First-principles data

SnGeO2 (Cm) | rev-vdW-DF2 | formation energy -1.24 eV atom⁻¹